First-principles data

Crystal; Symmetry; Case; Theory; Remark; Result
FePdPt2; P4/mmm, no. 123; uniaxial strain ε = -1.5% along [110]; PET-OMat-S (machine-learned potential); without LO-TO splitting; highest optical phonon frequency at Γ 205 1/cm
FeIr2Al3; P4/mmm, no. 123; -; PBEsol; -; "D(E) averaged from about 0.2 eV below to about 0.2 eV above E_F 0.533 states/eV per atom; Hill shear modulus 135.6 GPa; aggregate Young's modulus Y (VRH) 340.1 GPa; C11 396.2 GPa; C12 146.0 GPa; C13 148.0 GPa"
Sr3Ag2Sn2P4; P-3m1; -; PBEsol; -; lowest Γ-point phonon frequency excluding acoustic modes (imaginary reported as negative) 40.49 1/cm
L21 TaNi2Al; -; -; LAK; -; "D(E) averaged from about 0.2 eV below to about 0.2 eV above E_F 0.561 states/eV per atom; Fermi-surface average of v_F 3.671 10⁵ m/s"